rhombohedral MgCs2C2O6 (R-3m, rhombohedral) | r2SCAN (remark: doubtful: it relaxed to a cell whose proportions differ from the given one's by over 8%) | ΔEf: -2.02 eV/atom
tetragonal Sc2Ba2O5 (P4/mmm, tetragonal) | SCAN+rVV10 | theoretical Eg^dir: 1.817 eV